With PBEsol, we obtain for Cu4AuCa (#216) a volume of 14.5 Å³/atom.
Calculations on NbTiCN (#99) with SOGGA yield a computed E_gap of 0.00 eV.
With r²SCAN+D3(BJ), we obtain for GaIn3Te2Se2 (#160) (shear strain of +2.25% between the [1-100] and [11-20] directions) a computed E_gap of 0.29 eV.
Calculations on Er3Sb2Te (#164) with PET-OMat-S (machine-learned potential) yield a stiffness matrix element C44 of 49.54 GPa, a Poisson's ratio from the Hill-averaged bulk and shear moduli of 0.268, a polycrystalline longitudinal sound velocity of 3.519 km/s, a vt (polycrystal) of 1.983 km/s and a θD from the mean sound velocity of 213.7 K.
Calculations on ZnCo (#221) with r2SCAN (remark: doubtful) yield a net spin moment of 0.54 μ_B/atom.
With PBEsol, we obtain for AlAu (#221) (remark: without LO-TO splitting) a highest-frequency Γ mode without LO–TO splitting of 161 cm-1.
With r2SCAN, we obtain for Zn2SrBa3As2Sb2 (#6) a harmonic mean of the directional hole effective masses of 0.215 m_e, a highest zone-center phonon frequency of the computed cell of 255.9 cm-1 and an alloy formation enthalpy from the P21/m parent compounds Ba2ZnAsSb and Sr2ZnAsSb of 5.638 meV atom⁻¹.
Calculations on Sr2Zn2GeSn (#187) with r2SCAN yield an electronic density of states near the Fermi level (within about 0.2 eV) of 0.215 states/eV per atom.
With r2SCAN, we obtain for VZrTaN3 (#174) a volume of 11.0 Å³/atom.
Calculations on PtAuIn2 (P-3m1) with PET-OMat-S (machine-learned potential) yield a softest optical mode frequency at q = 0 (negative if unstable) of 71.62 cm-1.
With r2SCAN, we obtain for InCrLi2O4 (#12) an E_form of -2.09 eV/atom.
With HSE03, we obtain for Zn2Ag4Ge (#65) an electronic density of states near the Fermi level (within about 0.2 eV) of 0.166 states/eV per atom.